Calculated properties

r2SCAN+rVV10 gives a substrate-free ZrO₂ film 6 cation layers thick, cut parallel to the (010) plane of the monoclinic P21/c crystal (1×2 surface cell, no adsorbates) (remark: not checked against measurements) a surface stress along the cell's 5.13 Å edge (positive if tensile) of 0.88 N/m, a surface stress perpendicular to the cell's 5.13 Å edge (positive if tensile) of 4.65 N/m and a magnitude of the shear surface stress along the cell's 5.13 Å edge of 0.49 N/m.